According to r2SCAN with HSE06 band edges, Pb on Ti's site in pre-perovskite PbTiO3 in I4/m (remark: further charges may be stable) has a zero phonon line (hole capture at charge -2) of 2.10 eV, a relaxation energy (hole capture at charge -2) of 0.88 eV, a mean phonon energy (hole capture at charge -2) of 51 meV, a lower bound on the Huang Rhys factor (hole capture at charge -2) of 17.4, a classical barrier to nonradiative capture (hole capture at charge -2) of 0.42 eV and an emission peak if radiative (hole capture at charge -2) of 1.22 eV.